Relaxed structures from a DFT study of interstitial B at the 1/2⟨111⟩ 71° mixed dislocation in Ta (Im-3m)

They can include metastable forms and reference structures, such as a clean host or a free molecule. Learned potentials proposed many of the starting structures, and made any amorphous part.

The defect in the dipole's cell (BTa414), relaxed in PBEsol with the first 225 atoms held:
415
Lattice="30.8487 0 -0.4737 1.2608 27.9065 0.4453 0 0 8.5265" pbc="T T T"
Ta 18.21 3.347 -0.18
Ta 30.353 10.195 -0.191
Ta 22.396 5.496 -0.124
Ta 30.56 5.538 -0.113
Ta 26.447 7.771 -0.126
Ta 18.468 7.927 -0.065
Ta 22.48 10.155 -0.084
Ta 14.782 10.532 0.032
Ta 18.66 12.712 -0.027
Ta 14.874 15.332 0.028
Ta 7.152 10.682 0.148
Ta 10.999 13.112 0.087
Ta 7.092 15.407 0.147
Ta 3.541 8.005 0.234
Ta 10.897 8.396 0.165
Ta 4.018 3.467 0.433
Ta 8.194 5.916 0.442
Ta 8.321 1.388 0.553
Ta 16.731 1.161 0.71
Ta 12.544 3.618 0.685
Ta 25.112 5.465 0.83
Ta 16.938 5.655 0.817
Ta 29.119 7.811 0.797
Ta 21.11 7.844 0.857
Ta 17.312 10.373 0.935
Ta 13.34 8.198 1.018
Ta 13.573 13.009 0.996
Ta 13.613 17.757 0.997
Ta 9.647 20.142 1.04
Ta 13.698 22.417 1.038
Ta 9.606 24.735 1.019
Ta 5.402 26.893 0.951
Ta 6.077 8.172 1.098
Ta 9.707 10.812 1.052
Ta 5.829 12.969 1.112
Ta 9.69 15.467 1.05
Ta 13.751 26.983 1.077
Ta 2.086 10.318 1.183
Ta 2.459 5.63 1.303
Ta 2.677 1.157 1.415
Ta 6.875 3.611 1.431
Ta 11.108 1.388 1.567
Ta 15.388 3.482 1.689
Ta 11.217 5.923 1.664
Ta 27.831 5.48 1.782
Ta 19.676 5.563 1.765
Ta 23.771 7.785 1.788
Ta 19.88 10.25 1.843
Ta 15.867 8.04 1.885
Ta 8.526 8.387 1.937
Ta 16.119 12.861 1.906
Ta 8.203 26.988 1.936
Ta 12.26 10.707 1.957
Ta 8.401 13.1 2.016
Ta 12.291 15.434 1.957
Ta 8.356 17.796 2.011
Ta 12.322 20.127 1.968
Ta 8.263 22.433 1.974
Ta 12.353 24.729 1.994
Ta 4.626 10.489 2.079
Ta 16.543 26.885 2.065
Ta 0.925 7.888 2.187
Ta 1.184 3.33 2.306
Ta 5.258 5.752 2.266
Ta 5.515 1.293 2.397
Ta 9.711 3.66 2.478
Ta 13.907 1.295 2.568
Ta 18.21 3.347 2.662
Ta 22.396 5.496 2.718
Ta 30.56 5.538 2.73
Ta 14.147 5.773 2.69
Ta 26.447 7.771 2.716
Ta 30.353 10.195 2.651
Ta 18.468 7.927 2.778
Ta 22.48 10.155 2.758
Ta 18.66 12.712 2.816
Ta 14.782 10.532 2.874
Ta 10.998 13.112 2.929
Ta 14.874 15.332 2.871
Ta 10.988 17.809 2.925
Ta 14.983 20.069 2.899
Ta 10.982 22.448 2.926
Ta 6.848 24.683 2.892
Ta 10.978 27.022 2.926
Ta 10.897 8.396 3.007
Ta 7.152 10.682 2.99
Ta 7.092 15.407 2.989
Ta 6.974 20.103 2.959
Ta 15.106 24.668 2.965
Ta 3.541 8.005 3.076
Ta 4.018 3.467 3.275
Ta 8.194 5.916 3.284
Ta 8.321 1.388 3.396
Ta 12.544 3.618 3.527
Ta 16.731 1.161 3.552
Ta 29.119 7.81 3.639
Ta 25.112 5.465 3.672
Ta 16.938 5.655 3.659
Ta 21.11 7.844 3.699
Ta 17.312 10.373 3.777
Ta 13.573 13.009 3.838
Ta 13.613 17.757 3.839
Ta 5.402 26.893 3.793
Ta 6.078 8.172 3.94
Ta 13.341 8.199 3.86
Ta 9.707 10.812 3.894
Ta 9.69 15.466 3.893
Ta 9.647 20.142 3.882
Ta 13.698 22.417 3.88
Ta 9.606 24.735 3.861
Ta 13.751 26.983 3.919
Ta 2.086 10.318 4.026
Ta 5.829 12.969 3.954
Ta 2.459 5.63 4.145
Ta 2.677 1.157 4.257
Ta 6.875 3.611 4.273
Ta 11.108 1.388 4.409
Ta 15.388 3.482 4.531
Ta 11.216 5.923 4.506
Ta 27.831 5.48 4.624
Ta 19.676 5.563 4.607
Ta 23.771 7.785 4.63
Ta 15.867 8.04 4.727
Ta 19.88 10.25 4.685
Ta 16.119 12.861 4.748
Ta 8.527 8.387 4.779
Ta 12.26 10.707 4.799
Ta 12.291 15.434 4.799
Ta 12.322 20.127 4.81
Ta 8.263 22.433 4.816
Ta 12.353 24.729 4.836
Ta 8.203 26.988 4.778
Ta 4.626 10.489 4.921
Ta 8.401 13.1 4.858
Ta 8.356 17.796 4.853
Ta 16.543 26.885 4.907
Ta 0.925 7.888 5.029
Ta 1.184 3.33 5.148
Ta 5.258 5.752 5.108
Ta 5.515 1.293 5.239
Ta 9.711 3.66 5.32
Ta 13.907 1.295 5.41
Ta 18.21 3.347 5.504
Ta 14.147 5.773 5.532
Ta 30.353 10.195 5.493
Ta 22.396 5.496 5.561
Ta 30.56 5.538 5.572
Ta 26.447 7.771 5.558
Ta 18.468 7.927 5.62
Ta 22.48 10.155 5.601
Ta 14.782 10.532 5.716
Ta 18.66 12.712 5.658
Ta 14.874 15.332 5.713
Ta 14.984 20.069 5.741
Ta 6.848 24.683 5.734
Ta 10.897 8.396 5.849
Ta 7.152 10.682 5.833
Ta 10.999 13.113 5.771
Ta 7.092 15.407 5.831
Ta 10.988 17.809 5.767
Ta 6.974 20.103 5.801
Ta 10.982 22.448 5.768
Ta 15.106 24.668 5.807
Ta 10.978 27.022 5.768
Ta 3.541 8.005 5.918
Ta 4.018 3.467 6.117
Ta 8.194 5.916 6.127
Ta 8.321 1.388 6.238
Ta 16.731 1.161 6.394
Ta 12.544 3.618 6.369
Ta 25.112 5.465 6.514
Ta 16.938 5.655 6.501
Ta 21.11 7.843 6.541
Ta 29.119 7.811 6.482
Ta 17.312 10.373 6.619
Ta 5.402 26.893 6.635
Ta 13.341 8.198 6.702
Ta 9.707 10.812 6.736
Ta 13.573 13.009 6.68
Ta 9.69 15.467 6.735
Ta 13.613 17.757 6.681
Ta 9.647 20.142 6.724
Ta 13.698 22.417 6.722
Ta 9.606 24.735 6.703
Ta 6.077 8.172 6.782
Ta 5.829 12.969 6.796
Ta 13.751 26.983 6.761
Ta 2.086 10.318 6.868
Ta 2.459 5.63 6.987
Ta 2.677 1.157 7.099
Ta 6.875 3.611 7.115
Ta 11.108 1.388 7.251
Ta 11.217 5.923 7.347
Ta 15.388 3.482 7.373
Ta 19.676 5.563 7.45
Ta 27.831 5.48 7.467
Ta 23.771 7.785 7.473
Ta 19.88 10.25 7.527
Ta 15.867 8.04 7.57
Ta 8.527 8.387 7.621
Ta 12.26 10.707 7.641
Ta 16.119 12.861 7.591
Ta 12.291 15.434 7.642
Ta 8.203 26.988 7.62
Ta 8.401 13.1 7.7
Ta 8.356 17.796 7.695
Ta 12.322 20.127 7.653
Ta 8.263 22.433 7.659
Ta 12.353 24.729 7.678
Ta 16.543 26.885 7.75
Ta 4.626 10.49 7.763
Ta 0.925 7.888 7.871
Ta 1.184 3.33 7.99
Ta 5.258 5.752 7.95
Ta 5.515 1.293 8.081
Ta 9.712 3.66 8.162
Ta 13.907 1.295 8.252
Ta 14.147 5.772 8.374
Ta 10.988 17.809 8.61
Ta 6.974 20.103 8.643
Ta 14.983 20.069 8.584
Ta 10.982 22.448 8.611
Ta 6.848 24.683 8.577
Ta 15.106 24.668 8.65
Ta 10.978 27.022 8.611
Ta 22.346 0.926 -0.168
Ta 30.268 14.94 -0.199
Ta 26.487 3.177 -0.105
Ta 26.402 12.436 -0.136
Ta 22.515 14.9 -0.079
Ta 30.69 1.025 -0.035
Ta 19.127 22.261 0.09
Ta 3.283 12.797 0.208
Ta 23.523 24.321 0.222
Ta 19.354 26.756 0.199
Ta 27.767 26.521 0.374
Ta 28.241 22.044 0.595
Ta 25.113 0.889 0.829
Ta 20.989 3.244 0.79
Ta 25.104 10.099 0.832
Ta 29.003 12.499 0.766
Ta 25.09 14.773 0.834
Ta 28.937 17.236 0.774
Ta 25.076 19.353 0.787
Ta 29.244 3.232 0.865
Ta 21.216 12.579 0.888
Ta 17.428 15.194 0.942
Ta 21.297 17.377 0.887
Ta 17.615 19.98 0.977
Ta 21.914 22.147 1.042
Ta 5.543 22.375 1.031
Ta 1.262 24.469 0.966
Ta 5.742 17.718 1.106
Ta 17.868 24.57 1.088
Ta 1.968 15.109 1.176
Ta 1.734 19.903 1.157
Ta 22.185 26.619 1.183
Ta 26.427 24.243 1.282
Ta 30.591 26.638 1.372
Ta 30.951 22.177 1.541
Ta 19.555 1.029 1.69
Ta 27.736 10.113 1.744
Ta 27.689 14.8 1.74
Ta 31.467 17.429 1.674
Ta 27.484 19.608 1.742
Ta 27.888 0.931 1.825
Ta 23.741 3.182 1.762
Ta 23.8 12.469 1.801
Ta 23.804 17.143 1.834
Ta 19.967 15.052 1.85
Ta 16.21 17.659 1.913
Ta 20.212 19.868 1.877
Ta 4.074 24.594 1.929
Ta 4.332 20.024 2.049
Ta 25.009 21.923 1.976
Ta 16.412 22.347 1.987
Ta 20.691 24.434 2.049
Ta 0.729 12.637 2.145
Ta 4.516 15.276 2.082
Ta 24.993 26.514 2.183
Ta 29.258 24.329 2.356
Ta 30.261 14.95 2.634
Ta 29.973 19.763 2.643
Ta 22.347 0.928 2.675
Ta 26.488 3.178 2.738
Ta 26.403 12.438 2.709
Ta 26.396 17.111 2.705
Ta 22.742 19.727 2.749
Ta 30.688 1.024 2.808
Ta 22.51 14.888 2.771
Ta 18.777 17.537 2.825
Ta 2.579 26.769 2.822
Ta 2.82 22.29 2.941
Ta 19.143 22.259 2.924
Ta 3.156 17.597 3.046
Ta 23.565 24.262 3.044
Ta 19.364 26.751 3.041
Ta 3.28 12.8 3.05
Ta 27.768 26.523 3.214
Ta 27.981 22.013 3.402
Ta 20.988 3.244 3.631
Ta 29.001 12.507 3.606
Ta 28.945 17.231 3.603
Ta 25.185 19.491 3.622
Ta 25.115 0.886 3.671
Ta 29.245 3.23 3.708
Ta 25.104 10.101 3.675
Ta 21.216 12.576 3.732
Ta 25.097 14.794 3.675
Ta 21.31 17.391 3.733
Ta 17.433 15.198 3.784
Ta 17.627 19.983 3.818
Ta 1.25 24.467 3.817
Ta 5.739 17.718 3.948
Ta 21.914 22.151 3.878
Ta 5.543 22.374 3.876
Ta 17.874 24.57 3.928
Ta 1.961 15.118 4.018
Ta 1.69 19.918 3.992
Ta 22.198 26.613 4.018
Ta 26.381 24.24 4.119
Ta 30.566 26.616 4.215
Ta 30.868 22.171 4.362
Ta 19.554 1.031 4.53
Ta 31.467 17.434 4.512
Ta 23.74 3.183 4.604
Ta 27.736 10.114 4.586
Ta 23.8 12.479 4.645
Ta 27.687 14.808 4.578
Ta 23.828 17.207 4.648
Ta 27.579 19.5 4.631
Ta 27.886 0.923 4.667
Ta 19.976 15.055 4.696
Ta 20.241 19.882 4.72
Ta 16.214 17.661 4.755
Ta 24.793 22.005 4.846
Ta 16.408 22.348 4.827
Ta 4.069 24.588 4.775
Ta 4.515 15.277 4.923
Ta 4.316 20.024 4.888
Ta 20.681 24.451 4.89
Ta 0.731 12.632 4.985
Ta 24.989 26.522 5.02
Ta 29.202 24.267 5.194
Ta 22.345 0.935 5.516
Ta 26.402 12.439 5.545
Ta 30.273 14.927 5.476
Ta 26.376 17.111 5.55
Ta 30.024 19.755 5.493
Ta 30.687 1.022 5.649
Ta 26.487 3.177 5.58
Ta 22.522 14.909 5.613
Ta 22.796 19.737 5.601
Ta 18.783 17.541 5.664
Ta 2.566 26.757 5.663
Ta 2.799 22.286 5.785
Ta 19.12 22.263 5.768
Ta 3.281 12.8 5.892
Ta 3.161 17.593 5.886
Ta 23.509 24.321 5.881
Ta 19.351 26.763 5.881
Ta 27.764 26.514 6.05
Ta 27.765 21.929 6.271
Ta 29.002 12.496 6.45
Ta 28.97 17.167 6.417
Ta 25.117 0.888 6.514
Ta 20.988 3.246 6.474
Ta 25.104 10.1 6.517
Ta 25.095 14.787 6.512
Ta 25.28 19.598 6.511
Ta 29.244 3.23 6.55
Ta 21.217 12.581 6.572
Ta 17.432 15.198 6.624
Ta 21.311 17.386 6.571
Ta 17.611 19.983 6.656
Ta 21.826 22.156 6.699
Ta 5.539 22.373 6.716
Ta 1.24 24.449 6.658
Ta 5.743 17.716 6.789
Ta 1.717 19.905 6.834
Ta 17.87 24.576 6.774
Ta 1.97 15.116 6.863
Ta 22.173 26.635 6.86
Ta 26.335 24.243 6.955
Ta 30.579 26.621 7.048
Ta 30.865 22.169 7.199
Ta 19.552 1.032 7.373
Ta 23.741 3.182 7.446
Ta 27.737 10.113 7.429
Ta 27.694 14.785 7.419
Ta 31.481 17.421 7.358
Ta 27.887 0.921 7.509
Ta 23.799 12.471 7.485
Ta 19.97 15.047 7.537
Ta 23.837 17.212 7.477
Ta 27.69 19.36 7.466
Ta 16.211 17.661 7.596
Ta 20.195 19.866 7.555
Ta 4.075 24.588 7.615
Ta 4.328 20.021 7.729
Ta 24.532 22.037 7.652
Ta 16.408 22.349 7.671
Ta 20.668 24.454 7.741
Ta 0.731 12.634 7.83
Ta 4.519 15.273 7.765
Ta 24.99 26.52 7.86
Ta 29.243 24.328 8.016
Ta 26.386 17.036 8.39
Ta 22.697 19.716 8.41
Ta 30.073 19.744 8.358
B 26.383 20.97 8.396
Ta 18.774 17.531 8.51
Ta 2.576 26.762 8.504
Ta 2.812 22.288 8.62
Ta 3.164 17.587 8.727

The defect in the dipole's cell (BTa414), relaxed in PBEsol with the first 222 atoms held:
415
Lattice="30.8487 0 -0.4737 1.2608 27.9065 0.4453 0 0 8.5265" pbc="T T T"
Ta 18.21 3.347 -0.18
Ta 30.353 10.195 -0.191
Ta 22.396 5.496 -0.124
Ta 30.56 5.538 -0.113
Ta 26.447 7.771 -0.126
Ta 18.468 7.927 -0.065
Ta 22.48 10.155 -0.084
Ta 14.782 10.532 0.032
Ta 18.66 12.712 -0.027
Ta 14.874 15.332 0.028
Ta 7.152 10.682 0.148
Ta 10.999 13.112 0.087
Ta 7.092 15.407 0.147
Ta 3.541 8.005 0.234
Ta 10.897 8.396 0.165
Ta 3.28 12.8 0.208
Ta 4.018 3.467 0.433
Ta 8.194 5.916 0.442
Ta 8.321 1.388 0.553
Ta 12.544 3.618 0.685
Ta 25.112 5.465 0.83
Ta 16.938 5.655 0.817
Ta 29.119 7.811 0.797
Ta 25.105 10.104 0.831
Ta 21.11 7.844 0.857
Ta 17.312 10.373 0.935
Ta 13.34 8.198 1.018
Ta 13.573 13.009 0.996
Ta 13.613 17.757 0.997
Ta 9.647 20.142 1.04
Ta 13.698 22.417 1.038
Ta 9.606 24.735 1.019
Ta 6.077 8.172 1.098
Ta 9.707 10.812 1.052
Ta 5.829 12.969 1.112
Ta 9.69 15.467 1.05
Ta 13.751 26.983 1.077
Ta 2.086 10.318 1.183
Ta 2.459 5.63 1.303
Ta 6.875 3.611 1.431
Ta 11.108 1.388 1.567
Ta 15.388 3.482 1.689
Ta 11.217 5.923 1.664
Ta 27.736 10.117 1.745
Ta 27.831 5.48 1.782
Ta 19.676 5.563 1.765
Ta 23.771 7.785 1.788
Ta 19.88 10.25 1.843
Ta 15.867 8.04 1.885
Ta 8.526 8.387 1.937
Ta 16.119 12.861 1.906
Ta 8.203 26.988 1.936
Ta 12.26 10.707 1.957
Ta 8.401 13.1 2.016
Ta 12.291 15.434 1.957
Ta 8.356 17.796 2.011
Ta 12.322 20.127 1.968
Ta 8.263 22.433 1.974
Ta 12.353 24.729 1.994
Ta 4.626 10.489 2.079
Ta 0.925 7.888 2.187
Ta 1.184 3.33 2.306
Ta 5.258 5.752 2.266
Ta 5.515 1.293 2.397
Ta 9.711 3.66 2.478
Ta 13.907 1.295 2.568
Ta 18.21 3.347 2.662
Ta 22.396 5.496 2.718
Ta 30.56 5.538 2.73
Ta 14.147 5.773 2.69
Ta 26.447 7.771 2.716
Ta 30.353 10.195 2.651
Ta 18.468 7.927 2.778
Ta 22.48 10.155 2.758
Ta 18.66 12.712 2.816
Ta 14.782 10.532 2.874
Ta 10.998 13.112 2.929
Ta 14.874 15.332 2.871
Ta 10.988 17.809 2.925
Ta 14.983 20.069 2.899
Ta 10.982 22.448 2.926
Ta 6.848 24.683 2.892
Ta 10.978 27.022 2.926
Ta 10.897 8.396 3.007
Ta 7.152 10.682 2.99
Ta 7.092 15.407 2.989
Ta 6.974 20.103 2.959
Ta 15.106 24.668 2.965
Ta 3.541 8.005 3.076
Ta 3.28 12.8 3.051
Ta 4.018 3.467 3.275
Ta 8.194 5.916 3.284
Ta 8.321 1.388 3.396
Ta 12.544 3.618 3.527
Ta 29.119 7.81 3.639
Ta 25.112 5.465 3.672
Ta 16.938 5.655 3.659
Ta 21.11 7.844 3.699
Ta 25.105 10.104 3.673
Ta 17.312 10.373 3.777
Ta 13.573 13.009 3.838
Ta 13.613 17.757 3.839
Ta 6.078 8.172 3.94
Ta 13.341 8.199 3.86
Ta 9.707 10.812 3.894
Ta 9.69 15.466 3.893
Ta 9.647 20.142 3.882
Ta 13.698 22.417 3.88
Ta 9.606 24.735 3.861
Ta 13.751 26.983 3.919
Ta 2.086 10.318 4.026
Ta 5.829 12.969 3.954
Ta 2.459 5.63 4.145
Ta 6.875 3.611 4.273
Ta 11.108 1.388 4.409
Ta 15.388 3.482 4.531
Ta 11.216 5.923 4.506
Ta 27.831 5.48 4.624
Ta 19.676 5.563 4.607
Ta 23.771 7.785 4.63
Ta 27.736 10.117 4.587
Ta 15.867 8.04 4.727
Ta 19.88 10.25 4.685
Ta 16.119 12.861 4.748
Ta 8.527 8.387 4.779
Ta 12.26 10.707 4.799
Ta 12.291 15.434 4.799
Ta 12.322 20.127 4.81
Ta 8.263 22.433 4.816
Ta 12.353 24.729 4.836
Ta 8.203 26.988 4.778
Ta 4.626 10.489 4.921
Ta 8.401 13.1 4.858
Ta 8.356 17.796 4.853
Ta 0.925 7.888 5.029
Ta 1.184 3.33 5.148
Ta 5.258 5.752 5.108
Ta 5.515 1.293 5.239
Ta 9.711 3.66 5.32
Ta 13.907 1.295 5.41
Ta 18.21 3.347 5.504
Ta 14.147 5.773 5.532
Ta 30.353 10.195 5.493
Ta 22.396 5.496 5.561
Ta 30.56 5.538 5.572
Ta 26.447 7.771 5.558
Ta 18.468 7.927 5.62
Ta 22.48 10.155 5.601
Ta 14.782 10.532 5.716
Ta 18.66 12.712 5.658
Ta 14.874 15.332 5.713
Ta 14.984 20.069 5.741
Ta 6.848 24.683 5.734
Ta 10.897 8.396 5.849
Ta 7.152 10.682 5.833
Ta 10.999 13.113 5.771
Ta 7.092 15.407 5.831
Ta 10.988 17.809 5.767
Ta 6.974 20.103 5.801
Ta 10.982 22.448 5.768
Ta 15.106 24.668 5.807
Ta 10.978 27.022 5.768
Ta 3.541 8.005 5.918
Ta 3.28 12.8 5.893
Ta 4.018 3.467 6.117
Ta 8.194 5.916 6.127
Ta 8.321 1.388 6.238
Ta 12.544 3.618 6.369
Ta 25.112 5.465 6.514
Ta 16.938 5.655 6.501
Ta 21.11 7.843 6.541
Ta 29.119 7.811 6.482
Ta 25.105 10.104 6.515
Ta 17.312 10.373 6.619
Ta 13.341 8.198 6.702
Ta 9.707 10.812 6.736
Ta 13.573 13.009 6.68
Ta 9.69 15.467 6.735
Ta 13.613 17.757 6.681
Ta 9.647 20.142 6.724
Ta 13.698 22.417 6.722
Ta 9.606 24.735 6.703
Ta 6.077 8.172 6.782
Ta 5.829 12.969 6.796
Ta 13.751 26.983 6.761
Ta 2.086 10.318 6.868
Ta 2.459 5.63 6.987
Ta 6.875 3.611 7.115
Ta 11.108 1.388 7.251
Ta 11.217 5.923 7.347
Ta 15.388 3.482 7.373
Ta 19.676 5.563 7.45
Ta 27.736 10.117 7.43
Ta 27.831 5.48 7.467
Ta 23.771 7.785 7.473
Ta 19.88 10.25 7.527
Ta 15.867 8.04 7.57
Ta 8.527 8.387 7.621
Ta 12.26 10.707 7.641
Ta 16.119 12.861 7.591
Ta 12.291 15.434 7.642
Ta 8.203 26.988 7.62
Ta 8.401 13.1 7.7
Ta 8.356 17.796 7.695
Ta 12.322 20.127 7.653
Ta 8.263 22.433 7.659
Ta 12.353 24.729 7.678
Ta 4.626 10.49 7.763
Ta 0.925 7.888 7.871
Ta 1.184 3.33 7.99
Ta 5.258 5.752 7.95
Ta 5.515 1.293 8.081
Ta 9.712 3.66 8.162
Ta 13.907 1.295 8.252
Ta 14.147 5.772 8.374
Ta 10.988 17.809 8.61
Ta 6.974 20.103 8.643
Ta 14.983 20.069 8.584
Ta 10.982 22.448 8.611
Ta 6.848 24.683 8.577
Ta 15.106 24.668 8.65
Ta 10.978 27.022 8.611
Ta 22.355 0.92 -0.157
Ta 30.257 14.94 -0.207
Ta 26.488 3.176 -0.106
Ta 26.402 12.453 -0.136
Ta 22.521 14.894 -0.069
Ta 30.691 1.027 -0.04
Ta 19.133 22.259 0.112
Ta 19.354 26.761 0.211
Ta 28.313 22.034 0.27
Ta 23.531 24.285 0.264
Ta 27.763 26.507 0.368
Ta 16.729 1.166 0.712
Ta 28.947 17.224 0.747
Ta 25.115 0.879 0.828
Ta 20.99 3.244 0.791
Ta 28.997 12.51 0.764
Ta 25.097 14.81 0.834
Ta 25.153 19.523 0.835
Ta 29.243 3.231 0.864
Ta 21.219 12.575 0.892
Ta 17.429 15.194 0.946
Ta 21.297 17.368 0.906
Ta 1.279 24.472 0.932
Ta 5.41 26.899 0.948
Ta 17.612 19.977 0.988
Ta 5.544 22.375 1.023
Ta 5.744 17.715 1.1
Ta 1.734 19.902 1.124
Ta 21.838 22.138 1.09
Ta 17.871 24.576 1.103
Ta 1.964 15.108 1.169
Ta 22.183 26.617 1.196
B 26.391 21.596 1.264
Ta 26.384 24.076 1.275
Ta 2.68 1.163 1.413
Ta 30.584 26.623 1.351
Ta 30.952 22.163 1.469
Ta 19.552 1.033 1.694
Ta 27.687 14.825 1.737
Ta 31.475 17.416 1.656
Ta 27.6 19.536 1.743
Ta 27.878 0.917 1.813
Ta 23.74 3.181 1.763
Ta 23.805 12.48 1.803
Ta 23.823 17.192 1.823
Ta 19.971 15.043 1.861
Ta 16.208 17.658 1.919
Ta 20.193 19.864 1.901
Ta 4.075 24.595 1.916
Ta 4.331 20.017 2.033
Ta 16.408 22.349 1.995
Ta 0.727 12.632 2.142
Ta 4.517 15.273 2.077
Ta 20.658 24.452 2.09
Ta 16.536 26.891 2.069
Ta 24.995 26.503 2.179
Ta 24.483 22.01 2.297
Ta 29.24 24.294 2.287
Ta 30.26 14.938 2.634
Ta 30.034 19.744 2.61
Ta 22.35 0.928 2.681
Ta 26.484 3.173 2.735
Ta 26.403 12.452 2.706
Ta 26.386 17.135 2.709
Ta 30.686 1.022 2.801
Ta 22.523 14.896 2.772
Ta 18.769 17.529 2.835
Ta 22.701 19.67 2.796
Ta 2.579 26.769 2.809
Ta 2.811 22.286 2.913
Ta 3.164 17.585 3.034
Ta 19.122 22.259 2.961
Ta 23.472 24.365 3.135
Ta 19.346 26.764 3.052
Ta 27.766 22.002 3.193
Ta 27.758 26.5 3.182
Ta 16.727 1.167 3.556
Ta 20.991 3.242 3.633
Ta 28.997 12.508 3.607
Ta 28.942 17.23 3.588
Ta 25.116 0.877 3.669
Ta 29.242 3.228 3.706
Ta 21.22 12.576 3.734
Ta 25.098 14.81 3.677
Ta 25.178 19.545 3.654
Ta 17.43 15.194 3.788
Ta 21.301 17.363 3.754
Ta 17.609 19.979 3.833
Ta 1.241 24.457 3.774
Ta 5.409 26.897 3.79
Ta 5.742 17.715 3.943
Ta 5.539 22.375 3.865
Ta 17.866 24.574 3.945
Ta 1.961 15.112 4.012
Ta 1.714 19.902 3.966
Ta 21.888 22.138 3.956
Ta 22.169 26.634 4.043
Ta 26.351 24.238 4.123
Ta 30.568 26.618 4.183
Ta 2.678 1.158 4.254
Ta 30.849 22.167 4.299
Ta 19.55 1.033 4.539
Ta 31.466 17.418 4.493
Ta 23.743 3.181 4.605
Ta 23.804 12.477 4.645
Ta 27.687 14.826 4.58
Ta 27.587 19.528 4.615
Ta 27.886 0.927 4.657
Ta 19.972 15.043 4.702
Ta 23.832 17.202 4.67
Ta 20.199 19.859 4.746
Ta 16.208 17.657 4.761
Ta 16.413 22.35 4.839
Ta 4.072 24.588 4.76
Ta 4.515 15.274 4.919
Ta 4.325 20.02 4.874
Ta 20.675 24.44 4.939
Ta 16.536 26.89 4.911
Ta 0.725 12.635 4.985
Ta 24.982 26.52 5.038
Ta 24.869 22.008 5.055
Ta 29.237 24.31 5.114
Ta 22.347 0.931 5.525
Ta 26.403 12.452 5.548
Ta 30.258 14.943 5.476
Ta 30.035 19.731 5.459
Ta 30.693 1.028 5.641
Ta 26.485 3.176 5.579
Ta 22.523 14.898 5.615
Ta 26.384 17.122 5.55
Ta 22.723 19.698 5.624
Ta 2.575 26.763 5.648
Ta 18.774 17.531 5.678
Ta 2.801 22.281 5.754
Ta 19.142 22.255 5.797
Ta 3.16 17.588 5.875
Ta 19.358 26.756 5.897
Ta 27.932 22.023 6.039
Ta 23.536 24.299 5.963
Ta 27.776 26.523 6.035
Ta 16.731 1.163 6.398
Ta 28.997 12.507 6.449
Ta 28.934 17.238 6.427
Ta 25.114 0.878 6.515
Ta 20.991 3.242 6.476
Ta 29.241 3.229 6.549
Ta 25.098 14.811 6.518
Ta 25.158 19.512 6.491
Ta 21.221 12.578 6.576
Ta 17.431 15.195 6.63
Ta 21.305 17.37 6.595
Ta 1.261 24.458 6.609
Ta 5.41 26.898 6.632
Ta 17.618 19.98 6.673
Ta 5.539 22.375 6.706
Ta 5.743 17.714 6.783
Ta 1.727 19.897 6.806
Ta 21.936 22.143 6.785
Ta 17.874 24.57 6.785
Ta 1.962 15.108 6.855
Ta 22.199 26.614 6.89
Ta 26.418 24.24 6.954
Ta 30.6 26.641 7.029
Ta 2.682 1.164 7.096
Ta 30.9 22.163 7.128
Ta 31.469 17.413 7.335
Ta 19.556 1.028 7.38
Ta 23.744 3.178 7.448
Ta 27.686 14.827 7.42
Ta 27.882 0.925 7.501
Ta 23.805 12.479 7.487
Ta 19.974 15.046 7.545
Ta 23.825 17.199 7.509
Ta 27.561 19.576 7.457
Ta 16.209 17.658 7.602
Ta 20.212 19.865 7.587
Ta 4.079 24.594 7.6
Ta 4.333 20.018 7.714
Ta 16.412 22.349 7.68
Ta 0.726 12.634 7.827
Ta 4.517 15.273 7.761
Ta 20.694 24.44 7.774
Ta 16.537 26.889 7.753
Ta 25.003 21.994 7.892
Ta 29.304 24.381 7.941
Ta 25 26.498 7.891
Ta 30.059 19.704 8.286
Ta 26.383 17.14 8.391
Ta 18.771 17.528 8.519
Ta 22.727 19.71 8.473
Ta 2.588 26.773 8.494
Ta 2.822 22.286 8.59
Ta 3.165 17.586 8.717
